formula & space group & method & remark & magnetic moment [μB/atom] \\
\hline
dolomite-type CaSn(BO$_{3}$)$_{2}$ & - & r2SCAN meta-GGA & - & 0.00 \\
BaYS$_{2}$ & P6$_{3}$/mmc & r2SCAN meta-GGA & - & 0.00 \\
Gd$_{2}$ThC$_{2}$I & P$\bar{3}$m1 & r2SCAN meta-GGA & the magnetic order is undecided & 2.39 \\
Sc$_{2}$Mg$_{2}$Rh$_{7}$P$_{6}$ & Pn$\bar{3}$m & r2SCAN meta-GGA & - & 0.00 \\